Computed values

| Crystal | Space group | Functional | Static refractive index n(0) | High-frequency relative permittivity | n(589 nm) | Double refraction at long wavelengths | Birefringence Δn at 589 nm | Abbe number |
|---|---|---|---|---|---|---|---|---|
| B2 O25 S6 Zn4 | P-3, No. 147 | r2SCAN shifted to the HSE06 gap | 1.64 | 2.70 | 1.66 | 0.019 | 0.019 | 82 |